Simulation summary

According to r2SCAN, N on O's site next to Zr on Si's site in α-quartz SiO2 (P3221) (charge +2, C1 symmetry, atom: the defect's N, with 1 O, 1 Si and 1 Zr as neighbours) has a largest principal self-force constant with all other atoms frozen of 55.6 eV/Å², an on-site IFC (intermediate axis, other atoms fixed) of 19.8 eV/Å² and a lowest eigenvalue of the single-atom Hessian (all other atoms frozen) of 6.17 eV/Å².
At the LAK on r2SCAN geometries level, an O atom (neighbours Ga at 1.89 Å (which has 3 O), Ga at 1.97 Å (4 O), In at 2.12 Å (5 O); 2.36 Å from the defect) at an O vacancy (charge +1; the missing O was bonded to 2 In, 1 Ga and 1 Zn; nearest metals Ga at 1.8 Å, Zn at 2.3 Å, In at 2.4 Å, In at 3.1 Å and Ga at 3.7 Å) in amorphous InGaZnO4 of low density (5.24 g/cm³) (remark: not checked against measurements; a learned potential made the glass; this form is never the stable one in HSE06) shows an isotropic hyperfine interaction constant of the ¹⁷O nucleus of -103 MHz, a ¹⁷O hyperfine tensor eigenvalue closest to zero of -93.0 MHz, an intermediate-magnitude principal value of the ¹⁷O hyperfine tensor of -93.0 MHz and a principal value of A(¹⁷O) with the largest magnitude of -124 MHz.
At the r2SCAN ΔSCF level, a sulfur atom occupying an oxygen lattice site (S_O) in monoclinic hafnium oxide (#14) (charge 0, on the O site with 3 Hf at 2.04 to 2.14 Å, atom: O with 3 Hf at 2.03 to 2.25 Å, 2.8 Å from the defect) (remark: such values missed their lab check) shows an oxygen 1s core-electron binding energy minus its value at the same site in the defect-free lattice of -0.30 eV, a ΔE_B(O 1s) relative to the perfect-crystal O site average of -0.54 eV, an initial-state O 1s binding-energy shift with respect to the corresponding site in the pristine crystal of -0.18 eV and a final-state relaxation contribution to the O 1s BE shift from the perfect-lattice value at the same site of -0.12 eV.